DFT results

1. Cs2NiH4 in #139: MACE-MPA-0 (machine-learned potential) lowest optical phonon at the zone centre (negative if imaginary) 38.16 cm⁻¹
2. PtAuAg2 in C2/m: PET-MAD-S 1.6 (machine-learned potential) lowest optical phonon at the zone centre (negative if imaginary) 60.73 cm⁻¹
3. Sc6BiSe3 in #11: PET-OMat-S (machine-learned potential) lowest optical phonon at the zone centre (negative if imaginary) 41.30 cm⁻¹
4. Mg4PdBi in #15: DFT-PBEsol lowest optical phonon at the zone centre (negative if imaginary) 32.29 cm⁻¹
5. Pt2Ag5 in #12: MACE-MPA-0 (machine-learned potential) lowest optical phonon at the zone centre (negative if imaginary) 72.82 cm⁻¹
6. Pb4SSe3 in #11: DFT-PBEsol lowest optical phonon at the zone centre (negative if imaginary) 27.52 cm⁻¹
7. Nb2TiMoC4 in #119: PET-MAD-S 1.6 (machine-learned potential) lowest optical phonon at the zone centre (negative if imaginary) 57.29 cm⁻¹
8. TiNb4 in C2/m: PET-OMAD-S (machine-learned potential) lowest optical phonon at the zone centre (negative if imaginary) 85.75 cm⁻¹
9. Ca3Pd2In3Ge in P-62m: SevenNet-0 (machine-learned potential) lowest optical phonon at the zone centre (negative if imaginary) 61.35 cm⁻¹
10. Mo2Al in P-3m1: DFT-PBEsol lowest optical phonon at the zone centre (negative if imaginary) 189.6 cm⁻¹
11. CsAlSe2 in #15: MACE-MPA-0 (machine-learned potential) lowest optical phonon at the zone centre (negative if imaginary) 23.37 cm⁻¹
12. FeIr5In4 in #123: DFT-r2SCAN lowest optical phonon at the zone centre (negative if imaginary) 43.68 cm⁻¹
13. Ca4Au2Ge in #166: PET-OMat-S (machine-learned potential) lowest optical phonon at the zone centre (negative if imaginary) 45.80 cm⁻¹
14. La2Pd6B in #164: SevenNet-0 (machine-learned potential) lowest optical phonon at the zone centre (negative if imaginary) 47.58 cm⁻¹
15. Zr4PtGa in #97: PET-OMat-S (machine-learned potential) lowest optical phonon at the zone centre (negative if imaginary) 86.81 cm⁻¹
16. V2AgO6 in #2: DFT-PBEsol lowest optical phonon at the zone centre (negative if imaginary) 92.82 cm⁻¹
17. Mg3RhCu2 in #123: PET-OMAD-S (machine-learned potential) lowest optical phonon at the zone centre (negative if imaginary) 106.7 cm⁻¹
18. BaOsCoO6 in #149: MACE-MPA-0 (machine-learned potential) lowest optical phonon at the zone centre (negative if imaginary) 80.45 cm⁻¹
19. Ba2Ag in #164: SevenNet-l3i5 (machine-learned potential) lowest optical phonon at the zone centre (negative if imaginary) 72.06 cm⁻¹
20. Hg3STe2 in #44: PET-MAD-S 1.6 (machine-learned potential) lowest optical phonon at the zone centre (negative if imaginary) 19.03 cm⁻¹
21. PbRu2O6 in P-31m: DFT-PBEsol lowest optical phonon at the zone centre (negative if imaginary) 59.19 cm⁻¹
22. TiTa4W5 in #123: EAM (force field) lowest optical phonon at the zone centre (negative if imaginary) 52.07 cm⁻¹
23. TaW6 in #139: DFT-PBEsol lowest optical phonon at the zone centre (negative if imaginary) 80.11 cm⁻¹
24. Ta3MnRu2 in #123: DFT-PBEsol lowest optical phonon at the zone centre (negative if imaginary) 65.95 cm⁻¹